{"formula": "α-aluminum trifluoride", "case": "biaxial ε_∥ = +1.5%, (0001) plane", "xc": "PBE0@PBE", "calculated band gap E_g [eV]": 10.91, "expt.": "unstrained AlF3 (R-3c): band gap = 11.0 eV (approximate value)"}